Computed values

Q: What does r2SCAN give for ZnAlPS (R3m) (-1% biaxial strain in the (10-10) plane)?
A: The c is 18.56 Å, the density is 3.269 g/cc, the mean distance to the closest neighbouring atom is 2.304 Å, the smallest first-neighbour distance of sulfur is 2.292 Å, the longest S–neighbour distance in the first coordination sphere is 2.375 Å and the lattice strain Δd/d_0 of the (10-10) planes is 0.726 %.